{"compound": "hexagonal rhenium (Re)", "space_group": "P6_3/mmc, no. 194", "system": "oxygen interstitial migration, O at the maximum of the energy profile for [001] diffusion, neighboring 3 Re", "method": "DFT (r2SCAN)", "shortest oxygen-rhenium distance [Å]": 1.90, "separation of the oxygen atom from the closest ideal O-neighboring rhenium lattice site [Å]": 1.60, "jump length of O [Å]": 2.23}